Computed values

r2SCAN+rVV10 predicts that antipolar orthorhombic (Pbca) ZrO2 with Pb on 9.38% of the cation sites and compensating vacancies on 4.69% of the O sites (stress-free, one quasi-random Zr29Pb3O61 cell) has an average Bader charge of Pb of 1.36 e, an average Bader charge of Zr of 2.67 e and an average Bader charge of O of -1.34 e.